Relaxed structures from a DFT study of randomly placed Si atoms on Al sites in RhAl (Pm-3m); 11.8 per 100 lattice sites, or 24% of the Al sites

They can include metastable forms, forms that only their symmetry keeps from distorting, and reference structures, such as a clean host or a free molecule. Many lattices were held, and may come from another functional. Learned potentials proposed many of the starting structures, and made any amorphous part.

A periodic cell (81 Al, 106 Rh and 25 Si atoms), relaxed in PBEsol with the lattice free:
212
Lattice="0.0033 -11.5798 5.7951 3.1291 -5.7915 -11.5918 15.5721 2.8856 2.8861" pbc="T T T"
Al 4.675 -7.272 -10.226
Al 10.923 -4.341 -10.115
Rh 3.094 -8.711 -8.697
Rh 6.164 -8.657 -8.686
Rh 3.155 -5.789 -8.653
Rh 6.17 -5.813 -8.659
Rh 9.399 -5.809 -8.723
Rh 12.462 -5.817 -8.722
Al 4.703 -13.035 -7.256
Al 4.681 -10.173 -7.294
Si 4.68 -7.252 -7.271
Al 7.805 -7.26 -7.291
Al 14.025 -7.244 -7.26
Al 7.801 -4.338 -7.305
Al 7.776 -10.139 -7.239
Si 10.936 -10.121 -7.235
Al 10.922 -7.208 -7.191
Al 10.909 -4.36 -7.223
Al 4.713 -4.322 -7.231
Al 14.039 -4.342 -7.234
Al 17.133 -4.318 -7.232
Rh 6.257 -14.469 -5.783
Rh 3.018 -14.414 -5.772
Rh 3.026 -11.573 -5.817
Rh 9.486 -11.579 -5.785
Rh 12.483 -11.568 -5.767
Rh 6.161 -11.532 -5.763
Rh 3.143 -8.708 -5.819
Rh 9.338 -8.688 -5.809
Rh 12.521 -8.741 -5.803
Rh 15.656 -8.688 -5.767
Rh 18.565 -8.66 -5.795
Rh 6.17 -8.648 -5.8
Rh 15.68 -5.851 -5.81
Rh 3.224 -5.834 -5.819
Rh 9.22 -5.804 -5.771
Rh 12.52 -5.792 -5.807
Rh 9.321 -2.888 -5.751
Rh 12.435 -2.885 -5.77
Rh 6.24 -5.787 -5.739
Rh 3.034 -3.016 -5.749
Rh 6.305 -2.926 -5.735
Rh 15.631 -2.876 -5.748
Al 4.684 -15.925 -4.372
Al 4.674 -13.057 -4.391
Al 7.824 -10.197 -4.354
Si 17.173 -10.18 -4.401
Si 4.662 -10.139 -4.364
Al 10.917 -10.08 -4.354
Si 7.786 -7.322 -4.374
Al 10.941 -7.231 -4.359
Si 7.809 -4.355 -4.367
Al 10.903 -4.411 -4.367
Al 17.164 -4.351 -4.379
Si 4.701 -4.347 -4.41
Si 10.91 -1.466 -4.357
Si 17.17 -1.463 -4.388
Al 7.799 -15.906 -4.336
Al 7.786 -13.001 -4.343
Si 10.952 -13.025 -4.344
Al 14.056 -13.048 -4.343
Si 14.008 -10.124 -4.34
Al 4.678 -7.237 -4.33
Al 14.033 -7.221 -4.347
Si 17.143 -7.209 -4.335
Al 14.051 -4.307 -4.314
Al 14.026 -1.465 -4.332
Si 1.524 -4.218 -4.199
Rh 3.121 -8.683 -2.964
Rh 6.233 -8.677 -2.971
Rh 15.686 -8.733 -2.977
Rh 3.082 -5.753 -2.993
Rh 9.219 -5.818 -2.97
Rh 9.254 -2.89 -2.974
Rh 15.591 -14.495 -2.906
Rh 9.412 -14.446 -2.923
Rh 12.475 -14.446 -2.911
Rh 3.123 -11.596 -2.948
Rh 6.09 -11.568 -2.901
Rh 9.506 -11.571 -2.889
Rh 12.495 -11.559 -2.919
Rh 15.601 -11.513 -2.905
Rh 9.325 -8.688 -2.922
Rh 12.505 -8.73 -2.912
Rh 12.487 -5.794 -2.91
Rh 15.679 -5.784 -2.916
Rh 6.187 -5.719 -2.929
Rh 3.378 -2.977 -2.881
Rh 6.291 -2.917 -2.932
Rh 12.312 -2.892 -2.923
Rh 3.125 -14.45 -2.839
Rh 6.177 -14.437 -2.849
Rh 15.868 -2.865 -2.837
Al 17.152 -13.057 -1.47
Al 7.831 -13.014 -1.519
Al 7.766 -10.174 -1.495
Si 10.919 -10.116 -1.465
Al 4.67 -7.26 -1.464
Al 10.902 -7.219 -1.491
Al 14.039 -7.239 -1.463
Al 10.865 -4.36 -1.464
Al 14.009 -4.315 -1.493
Al 1.565 -1.496 -1.453
Al 7.806 -1.47 -1.452
Al 13.982 -1.5 -1.539
Al 10.926 -13.067 -1.442
Si 4.671 -13.037 -1.446
Al 14.036 -13.017 -1.413
Al 14.032 -10.151 -1.415
Al 1.562 -10.13 -1.44
Al 4.657 -10.113 -1.433
Si 17.138 -10.143 -1.416
Al 7.77 -7.258 -1.446
Al 1.568 -7.209 -1.42
Al 17.114 -7.247 -1.446
Si 4.725 -4.393 -1.409
Al 7.813 -4.357 -1.433
Si 17.163 -4.379 -1.438
Al 1.57 -4.276 -1.416
Al 10.868 -1.453 -1.418
Si 4.715 -1.391 -1.443
Rh 9.37 -8.737 -0.055
Rh 15.628 -8.719 -0.051
Rh 3.291 -2.885 -0.066
Rh 6.236 -11.662 -0.018
Rh 3.162 -11.648 -0.038
Rh 9.351 -11.634 0.02
Rh 12.355 -11.585 -0.019
Rh 15.7 -11.591 0.002
Rh 3.115 -8.691 -0.011
Rh 6.232 -8.705 -0.015
Rh 12.421 -8.722 -0.05
Rh 3.173 -5.754 -0.048
Rh 6.21 -5.772 -0.029
Rh 9.339 -5.804 -0.018
Rh 12.456 -5.798 -0.018
Rh 15.618 -5.755 -0.044
Rh 6.226 -2.863 -0.033
Rh 9.282 -2.866 0.029
Rh 12.479 -2.878 0.004
Rh 15.633 -2.867 -0.024
Rh 3.164 -0.024 -0.012
Rh 6.266 -0.009 -0.026
Rh 9.27 0.014 -0.021
Rh 12.5 -0.004 0.035
Rh 15.431 -0.034 0.02
Al 4.681 -13.039 1.419
Si 7.768 -12.991 1.417
Al 14.016 -10.173 1.428
Al 7.788 -10.129 1.399
Al 7.799 -7.252 1.436
Al 14.019 -7.26 1.42
Al 1.553 -7.22 1.449
Al 10.892 -7.245 1.433
Al 7.79 -4.374 1.426
Al 14.024 -4.378 1.416
Al 1.581 -4.325 1.397
Al 10.902 -4.335 1.437
Al 10.892 -1.454 1.445
Si 13.997 -1.514 1.375
Al 10.869 1.434 1.441
Si 13.977 1.49 1.438
Al 1.563 -13.028 1.505
Al 1.566 -10.152 1.465
Al 4.68 -10.142 1.454
Al 10.882 -10.123 1.458
Al 17.124 -10.121 1.482
Al 4.691 -7.244 1.466
Al 4.696 -4.332 1.507
Al 4.661 -1.437 1.494
Si 7.789 -1.445 1.462
Rh 15.369 -0.027 2.85
Rh 3.178 -11.645 2.916
Rh 6.283 -11.619 2.913
Rh 9.296 -11.618 2.864
Rh 12.39 -11.626 2.861
Rh 15.649 -11.642 2.904
Rh 3.126 -8.698 2.897
Rh 6.287 -8.727 2.924
Rh 9.31 -8.729 2.914
Rh 12.444 -8.702 2.876
Rh 15.575 -8.707 2.89
Rh 3.119 -5.789 2.887
Rh 6.293 -5.767 2.931
Rh 9.334 -5.77 2.925
Rh 12.447 -5.794 2.893
Rh 15.583 -5.792 2.885
Rh 6.331 -2.889 2.894
Rh 9.287 -2.901 2.91
Rh 12.53 -2.844 2.892
Rh 15.51 -2.842 2.883
Rh 12.493 -0.013 2.874
Rh 15.533 2.865 2.873
Al 14 -10.161 4.28
Si 7.793 -10.132 4.343
Al 10.919 -10.148 4.35
Al 14.009 -7.253 4.331
Al 7.815 -7.235 4.327
Al 10.906 -7.248 4.342
Al 14.012 -4.386 4.304
Al 10.944 -4.328 4.311
Si 13.996 -1.453 4.328
Al 1.561 -10.15 4.35
Al 4.669 -10.1 4.358
Al 4.689 -7.218 4.367
Rh 6.317 -8.678 5.802
Rh 9.298 -8.679 5.795
Rh 12.472 -8.708 5.808
Rh 15.529 -8.735 5.81
Rh 15.545 -5.78 5.812
Rh 12.426 -5.733 5.853
Al 14 -7.242 7.232

A periodic cell (81 Al, 106 Rh and 25 Si atoms), relaxed in PBEsol with the lattice free:
212
Lattice="-3.12 11.5971 5.7928 3.1154 -5.8042 11.595 15.5488 2.8885 -0.001" pbc="T T T"
Rh 15.531 2.881 0.036
Si 1.545 1.434 1.449
Al 7.773 1.448 1.446
Al 7.789 4.333 1.445
Al 13.979 4.368 1.437
Al 4.66 1.451 1.453
Si 10.876 1.479 1.452
Al 10.902 4.384 1.48
Rh 3.034 0.024 2.884
Rh 6.207 -0.01 2.91
Rh 12.467 2.831 2.856
Rh 0.037 2.928 2.93
Rh 2.995 2.905 2.918
Rh 6.224 2.897 2.911
Rh 9.401 2.866 2.88
Rh 15.549 2.892 2.859
Rh -0.046 5.804 2.929
Rh 6.156 5.823 2.919
Rh 9.336 5.789 2.901
Rh 12.502 5.818 2.927
Rh 3.079 5.794 2.951
Al 4.656 -1.452 4.302
Al 7.785 1.434 4.334
Al 4.653 1.453 4.309
Al 4.683 4.306 4.311
Al 7.758 4.346 4.312
Al 14.016 4.314 4.323
Si 4.661 7.239 4.299
Al 7.768 7.245 4.337
Al 10.864 7.241 4.344
Si 13.976 7.198 4.342
Al 7.75 10.127 4.31
Al 10.848 10.118 4.299
Al 1.544 -1.458 4.355
Al 1.55 1.422 4.402
Al 13.996 1.436 4.37
Al 10.911 1.454 4.378
Si 1.584 4.372 4.391
Al 10.898 4.356 4.369
Si -1.581 7.299 4.397
Al 1.56 7.263 4.37
Rh -0.078 5.764 5.708
Rh -0.067 8.654 5.749
Rh 6.148 0.009 5.849
Rh 9.344 0 5.785
Rh 12.452 -0.009 5.795
Rh 15.56 -0.016 5.793
Rh -0.008 2.942 5.78
Rh 3.134 2.927 5.831
Rh 9.279 2.924 5.808
Rh 12.493 2.929 5.819
Rh 15.525 2.926 5.824
Rh 3.222 5.791 5.81
Rh 6.125 5.817 5.828
Rh 9.242 5.775 5.821
Rh 12.545 5.8 5.811
Rh 3.221 8.619 5.775
Rh 6.18 8.673 5.804
Rh 9.305 8.749 5.841
Rh 12.453 8.71 5.777
Rh -0.07 11.607 5.81
Rh 3.077 11.584 5.788
Rh 6.33 11.589 5.834
Rh 12.328 11.556 5.806
Rh 3.176 0.012 5.859
Rh 6.196 2.941 5.884
Rh 9.336 11.593 5.869
Si 4.673 -1.494 7.197
Si 4.673 1.458 7.201
Al 10.899 1.461 7.22
Si 4.641 4.345 7.236
Al 10.891 4.355 7.231
Al 1.522 7.225 7.225
Al 7.777 7.235 7.243
Al 10.879 7.195 7.2
Al -1.563 10.097 7.244
Al 1.541 10.124 7.231
Si 7.739 10.085 7.24
Si 10.901 10.075 7.228
Al 4.641 10.198 7.249
Si 10.892 13.074 7.228
Al 10.902 -1.462 7.25
Al 1.535 -1.432 7.272
Al 7.804 -1.428 7.26
Al 7.8 1.406 7.257
Al 13.99 1.417 7.26
Al 1.56 1.457 7.275
Al 1.528 4.349 7.251
Si 7.812 4.333 7.25
Si 13.989 4.342 7.264
Si 4.665 7.277 7.285
Al 13.983 7.272 7.26
Al 13.989 10.127 7.282
Rh 6.176 5.746 8.611
Rh 6.204 8.678 8.644
Rh 6.343 11.579 8.644
Rh 9.323 11.572 8.601
Rh 12.304 11.577 8.632
Rh 9.325 -2.909 8.694
Rh 3.195 -2.829 8.698
Rh 6.158 -2.842 8.7
Rh 3.267 0.017 8.716
Rh 6.075 0.007 8.694
Rh 9.414 0.034 8.719
Rh 12.451 -0.002 8.743
Rh 15.514 -0.029 8.721
Rh 3.233 2.878 8.692
Rh 6.17 2.879 8.667
Rh 9.326 2.903 8.695
Rh 12.423 2.897 8.702
Rh 15.492 2.934 8.679
Rh -0.004 5.737 8.728
Rh 3.152 5.75 8.669
Rh 9.325 5.801 8.703
Rh 12.466 5.815 8.717
Rh 15.472 5.807 8.717
Rh 3.145 8.647 8.661
Rh -0.01 8.68 8.689
Rh 9.353 8.711 8.661
Rh 12.362 8.657 8.701
Al 4.675 -4.395 10.107
Al 7.797 -1.437 10.138
Si 14 -1.447 10.143
Al 17.138 -1.446 10.137
Al 1.55 1.441 10.082
Al 7.766 1.418 10.121
Si 10.895 1.439 10.147
Al 17.094 1.445 10.118
Si 1.585 4.337 10.121
Al 7.764 4.332 10.124
Al 10.873 4.34 10.142
Al 1.553 7.246 10.133
Al 7.725 7.233 10.137
Si 10.827 7.216 10.14
Al 4.659 10.162 10.137
Al 13.968 10.153 10.13
Si 4.665 -1.49 10.176
Al 10.88 -1.496 10.161
Si 4.686 1.49 10.184
Al 14.023 1.474 10.166
Al 13.979 4.314 10.197
Al 4.702 4.363 10.157
Al 4.665 7.238 10.173
Si 13.977 7.231 10.156
Al 7.785 10.126 10.159
Al 10.866 10.152 10.16
Rh 6.121 -0.01 11.539
Rh -0.033 5.744 11.537
Rh 12.421 5.823 11.545
Rh 12.431 8.628 11.538
Rh 3.19 -2.907 11.6
Rh 6.143 -2.906 11.604
Rh 9.315 -2.907 11.602
Rh 12.557 -2.907 11.592
Rh 15.546 -2.947 11.618
Rh 3.144 0.03 11.569
Rh 9.383 0.022 11.576
Rh 12.461 -0.015 11.561
Rh 15.527 -0.036 11.577
Rh 3.116 2.887 11.573
Rh 6.201 2.902 11.608
Rh 9.301 2.893 11.593
Rh 12.375 2.854 11.571
Rh 15.636 2.924 11.636
Rh 3.107 5.734 11.577
Rh 6.227 5.727 11.632
Rh 9.302 5.781 11.584
Rh 15.595 5.801 11.565
Rh 0.013 8.716 11.613
Rh 3.068 8.711 11.605
Rh 6.204 8.684 11.577
Rh 9.364 8.65 11.557
Al 7.763 -1.467 13.026
Al 7.754 1.396 12.991
Al 17.14 1.404 13.005
Si 1.578 1.451 12.998
Si 7.808 4.344 13.03
Al 10.886 4.331 13.042
Al 13.977 4.319 13.04
Al 1.521 4.365 13.048
Al 1.546 7.206 13.027
Al 4.652 7.272 13.04
Al 7.764 7.273 13.045
Al 10.878 10.131 13.021
Al 13.983 10.137 13.039
Al 4.648 -1.42 13.067
Al 4.68 1.44 13.078
Al 10.872 1.431 13.073
Al 14.018 1.464 13.058
Si 4.632 4.337 13.055
Al 10.872 7.225 13.057
Al 13.984 7.218 13.056
Rh 3.075 2.858 14.446
Rh 6.204 5.734 14.441
Rh 6.241 2.914 14.455
Rh 9.209 2.888 14.494
Rh 12.423 2.88 14.491
Rh 15.731 2.911 14.53
Rh 15.626 5.721 14.485
Rh -0.027 5.796 14.483
Rh 3.16 5.762 14.46
Rh 9.266 5.769 14.471
Rh 12.432 5.782 14.485
Rh 9.366 8.711 14.515
Rh 12.396 8.713 14.515
Al 1.533 4.359 15.937
Al 4.647 7.248 15.941
Al 10.895 7.201 15.914
Al 13.978 7.226 15.909
Al 4.661 4.32 15.973
Al 7.766 4.389 15.976
Al 7.771 7.243 15.96

A periodic cell (81 Al, 106 Rh and 25 Si atoms), relaxed in PBEsol with the lattice free:
212
Lattice="0.0051 -5.9086 11.8915 -8.8946 8.8597 5.9404 -11.868 -8.8631 -2.978" pbc="T T T"
Si -13.313 -7.416 -1.495
Al -10.372 -7.4 -1.46
Rh -14.769 -5.936 -0.125
Rh -11.908 -8.838 -0.022
Rh -11.869 -5.844 -0.043
Rh -8.97 -5.847 0.011
Rh -8.958 -2.994 0.006
Rh -5.934 -2.94 -0.006
Al -16.283 -4.464 1.446
Al -13.354 -7.356 1.488
Al -10.394 -7.394 1.46
Al -13.375 -4.457 1.515
Si -10.39 -4.442 1.481
Al -7.399 -4.443 1.453
Al -4.464 -4.445 1.484
Al -13.341 -1.492 1.487
Al -10.386 -1.45 1.483
Al -7.418 -1.506 1.481
Al -4.44 -1.504 1.478
Al -1.475 -1.475 1.47
Si -4.452 1.493 1.516
Rh -11.797 -3.016 2.947
Rh -2.934 -2.977 2.933
Rh -17.825 0.018 2.934
Rh -8.861 0.031 2.941
Rh -5.926 0.051 2.913
Rh -2.968 0.05 2.919
Rh -5.967 2.921 2.935
Rh -11.884 -8.798 3.017
Rh -8.93 -8.833 2.99
Rh -11.8 -5.903 3.006
Rh -8.958 -5.861 3.019
Rh -5.97 -5.886 2.988
Rh -17.807 -3.012 2.966
Rh -14.859 -2.989 2.985
Rh -8.913 -3.04 2.998
Rh -5.961 -2.97 2.987
Rh -14.813 0.016 2.994
Rh -11.892 0.03 3.004
Rh -8.871 2.985 3
Rh -14.871 -5.939 3.072
Al -4.414 -4.44 4.448
Al -19.288 -1.49 4.445
Al -16.327 -1.46 4.448
Al -13.339 -1.516 4.45
Al -10.371 -1.458 4.417
Al -7.412 -1.451 4.446
Al -4.44 -1.465 4.443
Al -16.345 1.488 4.445
Al -4.433 1.494 4.447
Si -10.412 4.42 4.412
Al -13.338 -10.372 4.455
Al -10.39 -10.342 4.451
Si -13.349 -7.371 4.45
Si -10.345 -7.417 4.451
Al -7.395 -7.408 4.456
Si -16.317 -4.4 4.454
Al -13.335 -4.414 4.457
Si -10.413 -4.397 4.492
Si -7.385 -4.431 4.454
Al -1.482 -1.466 4.464
Si -13.337 1.471 4.462
Al -10.352 1.457 4.45
Al -7.415 1.463 4.496
Al -13.362 4.448 4.478
Si -7.371 4.417 4.462
Rh -14.826 -8.801 5.893
Rh -11.874 -8.809 5.898
Rh -8.922 -8.83 5.922
Rh -14.851 -5.935 5.889
Rh -11.834 -5.942 5.856
Rh -8.924 -5.873 5.855
Rh -5.961 -5.888 5.921
Rh -17.807 -3.016 5.945
Rh -14.86 -2.988 5.915
Rh -8.906 -2.994 5.904
Rh -5.96 -2.977 5.91
Rh -2.962 -2.94 5.945
Rh -17.793 -0.01 5.944
Rh -14.797 0.016 5.912
Rh -11.865 -0.003 5.942
Rh -14.797 2.91 5.901
Rh -11.83 2.961 5.91
Rh -8.932 3.042 5.899
Rh -11.787 5.847 5.936
Rh -8.921 5.845 5.924
Rh -11.81 -11.87 5.95
Rh -11.795 -2.944 5.956
Rh -8.929 -0.048 5.977
Rh -5.9 0.033 5.965
Rh -2.959 0.054 5.987
Rh -5.912 2.977 5.96
Al -13.343 -10.34 7.39
Al -10.401 -10.317 7.398
Al -7.415 -7.384 7.428
Al -4.443 -7.36 7.429
Al -13.339 -4.44 7.387
Al -4.45 -4.433 7.4
Al -1.502 -4.437 7.431
Al -19.292 -1.457 7.421
Al -16.316 -1.488 7.43
Al -13.365 -1.482 7.42
Si -10.381 -1.483 7.426
Al -7.384 -1.48 7.404
Al -4.448 -1.5 7.431
Si -4.489 1.444 7.438
Al -16.323 1.484 7.419
Al -10.361 1.482 7.394
Al -7.446 1.484 7.423
Al -7.422 4.414 7.429
Al -16.306 -7.38 7.462
Al -13.34 -7.377 7.451
Al -10.392 -7.381 7.456
Al -10.373 -4.456 7.45
Al -16.287 -4.442 7.451
Al -7.415 -4.429 7.45
Al -13.337 1.478 7.452
Si -10.374 4.421 7.458
Rh -11.868 -14.709 8.908
Rh -8.974 -11.819 8.904
Rh -14.803 -8.892 8.932
Rh -8.923 -8.893 8.936
Rh -5.904 -8.89 8.885
Rh -17.853 -5.862 8.91
Rh -14.809 -5.891 8.938
Rh -11.892 -5.872 8.941
Rh -8.896 -5.916 8.905
Rh -5.898 -5.886 8.946
Rh -20.702 -3.016 8.895
Rh -17.845 -2.999 8.904
Rh -14.798 -2.982 8.942
Rh -2.993 -2.972 8.95
Rh -11.855 -2.948 8.91
Rh -8.9 -2.88 8.897
Rh -14.832 -0.007 8.904
Rh -11.793 0.001 8.907
Rh -8.911 -0.014 8.933
Rh -5.931 0.005 8.918
Rh -11.796 2.939 8.896
Rh -5.885 2.961 8.877
Rh -8.89 5.853 8.908
Rh -11.916 -11.8 8.993
Rh -11.865 -8.926 8.964
Rh -2.983 -5.898 8.952
Rh -5.942 -2.936 8.984
Rh -8.908 2.951 8.953
Si -13.379 -10.308 10.395
Si -10.349 -10.339 10.367
Al -7.396 -10.349 10.396
Al -16.328 -7.39 10.401
Al -13.336 -7.391 10.411
Al -10.381 -7.36 10.411
Al -7.409 -7.392 10.403
Al -4.434 -7.409 10.417
Al -7.431 -4.453 10.377
Si -19.284 -4.443 10.392
Al -16.316 -4.429 10.406
Si -13.342 -4.423 10.4
Al -10.351 -4.417 10.411
Si -4.445 -4.429 10.371
Al -1.475 -4.42 10.386
Al -16.324 -1.491 10.399
Al -10.399 -1.509 10.431
Si -7.41 -1.475 10.393
Al -4.415 -1.455 10.408
Al -13.34 -1.448 10.372
Al -13.358 1.473 10.391
Si -10.372 1.467 10.402
Al -7.386 1.484 10.387
Al -10.391 4.448 10.425
Si -7.406 4.419 10.36
Rh -8.902 0.007 11.824
Rh -14.799 -8.893 11.872
Rh -11.832 -8.937 11.87
Rh -17.842 -5.878 11.883
Rh -14.815 -5.891 11.866
Rh -11.882 -5.88 11.869
Rh -8.859 -5.888 11.92
Rh -5.889 -5.837 11.911
Rh -2.995 -5.819 11.914
Rh -17.846 -3.01 11.884
Rh -5.889 -3.026 11.899
Rh -2.969 -2.991 11.909
Rh -14.799 -2.95 11.89
Rh -11.924 -2.945 11.896
Rh -8.809 -2.95 11.886
Rh -14.797 -0.033 11.918
Rh -11.85 -0.004 11.893
Rh -5.96 -0.044 11.851
Rh -11.81 2.901 11.853
Rh -8.86 2.963 11.872
Al -10.347 -1.491 13.345
Al -16.307 -7.385 13.367
Al -13.346 -4.453 13.378
Si -19.282 -4.43 13.406
Al -16.29 -4.429 13.375
Al -10.394 -4.412 13.374
Si -7.442 -4.427 13.374
Al -16.341 -1.494 13.367
Si -13.338 -1.475 13.372
Al -7.41 -1.457 13.369
Al -4.471 -1.463 13.374
Al -7.415 1.439 13.378
Al -10.355 1.47 13.407
Rh -14.771 -2.957 14.851
Rh -11.87 -2.93 14.883
Rh -11.852 -0.052 14.851
Rh -8.903 -0.056 14.929
Rh -5.955 -0.033 14.894
Rh -8.844 2.986 14.853
Al -10.377 1.503 16.354
Al -7.42 1.467 16.361
